First-principles data

Sn-substituted GaN (P63mc, N-site dopant fraction 2.78%, dopant concentration 1.2×10²¹ cm⁻³), periodic dopants in the neutral charge state, lattice vectors of the r2SCAN-relaxed undoped host, spin-orbit effects omitted / HSE06 on r2SCAN geometries (remark: not checked against measurements) / calculated mean energy of the lowest minority-spin Sn p level in the gap (above the valence band edge): 1.65 eV / calculated bottom of the lowest minority-spin Sn p level in the gap (above the valence band edge): 1.48 eV / calculated top of the lowest minority-spin Sn p level in the gap (above the valence band edge): 1.78 eV / filling of the lowest minority-spin Sn p level in the gap: 100 % / share on Sn of the lowest minority-spin Sn p level in the gap: 36 %